DFT results

PET-OMat-S (machine-learned potential) gives the (10-10) surface of FeCo3Ni8 [P-31m] (3.7 Å film) a specific surface energy of 2.5 J/m^2.